{"compound": "a-InGaZnO4 (low density, 5.53 g/cc)", "system": "Zn atom (bonded to 5 O at 1.90 to 2.48 Å), defect-free, quenched sample 2", "method": "r2SCAN", "remark": "such values missed their lab check; a learned potential made the glass", "quadrupole coupling C_Q of ⁶⁷Zn [MHz]": 33.3, "field-gradient asymmetry η": 0.68}